Calculated properties

When ZrPbO3 in P2_1/m (under 12 GPa pressure) is calculated with BLYP, the computed energy band gap is 2.2 eV.

When Al2Ga2As3Sb in Cmm2 (uniaxial strain ∥ [010]: +2%) is calculated with HSE06 hybrid DFT, the volume is 25 Å^3/atom.

We ran r2SCAN meta-GGA on Be3Zn2Te5 in I-4m2 and found that its volume is 25 Å^3/atom.

We ran HSE06+BSE on CdLi2I4 in Cmmm and found that its n at 589 nm including e–h interaction is 2.302.

When Ba2V2Se2OF2 in I4/mmm is calculated with LDA+U (remark: not the ground state), the magnetization M is 0.7 μ_B/atom.

We ran DFT (PBEsol) on Ni4PtZr in F-43m (under 5 GPa pressure) (remark: without LO-TO splitting) and found that its maximum zone-center phonon frequency (no LO-TO splitting) is 403 cm⁻¹.

We ran DFT (PBEsol) on Ta3Ti2N5 in P-6m2 and found that its E_f is -1.4 eV/atom.

We ran PET-OMAD-S (machine-learned potential) on Ag3NbSe2Te2 in Cmm2 and found that its volume is 30 Å^3/atom.